solid Yb(hmds)2(tmeda), C2/c molecular crystal with 2 formula units in the primitive unit cell
functional: r2SCAN+rVV10//rev-vdW-DF2
remark: the same calculation in rev-vdW-DF2 missed its lab check on differences between like compounds
energy of sublimation in the static-lattice approximation: 161.2 kJ/mol
molar enthalpy of sublimation at T = 298 K, taken as the electronic sublimation energy minus 2RT: 156.2 kJ/mol